Simulation summary

LAK gives Pd3Tl2S2 (R-3m) (r2SCAN structure) a specific Sharvin conductance, (0001) plane of 0.328 ×10¹⁵ S/m², a specific Sharvin conductance, (10-10) plane of 0.309 ×10¹⁵ S/m², a specific Sharvin conductance, (11-20) plane of 0.309 ×10¹⁵ S/m² and a specific Sharvin conductance, (10-11) plane of 0.303 ×10¹⁵ S/m².